zinc-blende ZnSe (F-43m) / PET-OMAD-S (machine-learned potential) / G_H: 27.78 GPa / VRH Young's modulus: 72.56 GPa / energy difference ΔE with respect to the wurtzite phase: -3.16 meV atom⁻¹ / Poisson's ratio ν_H in the Hill approximation: 0.306 / polycrystalline longitudinal sound velocity: 4.308 km s⁻¹ / transverse wave speed c_T in a polycrystalline solid: 2.277 km s⁻¹ [expt.: shear modulus 28.5 GPa (polycrystal), Young's modulus 66 GPa (single crystal), Poisson's ratio 0.28 (polycrystal, CVD), longitudinal speed of sound 4.58 km/s, transverse speed of sound 2.46 km/s]
Nb4VCN4 (P-6m2) / PET-OMat-S (machine-learned potential) / G_H: 192.1 GPa / VRH Young's modulus: 475.3 GPa / elastic stiffness constant C11: 543.0 GPa / elastic stiffness constant C12: 163.9 GPa / elastic stiffness constant C13: 150.5 GPa / elastic stiffness constant C33: 712.4 GPa
Ag2CdGeS2Se2 (Fmm2) / DFT (PBEsol) / G_H: 16.14 GPa / VRH Young's modulus: 44.49 GPa / Poisson's ratio ν_H in the Hill approximation: 0.378 / polycrystalline longitudinal sound velocity: 3.906 km s⁻¹ / transverse wave speed c_T in a polycrystalline solid: 1.729 km s⁻¹ / elastic-constant Debye temperature T_D: 201.6 K
TiNbSiC (P-6m2) / PET-OMat-S (machine-learned potential) / G_H: 111.1 GPa / VRH Young's modulus: 276.8 GPa / elastic stiffness constant C11: 288.6 GPa / elastic stiffness constant C12: 104.8 GPa / elastic stiffness constant C13: 128.1 GPa / elastic stiffness constant C33: 339.8 GPa